Calculated properties

ScYS3 (space group Pnma, #62) by r²SCAN+rVV10 → shear modulus 40 GPa, Young's modulus (Y) 104 GPa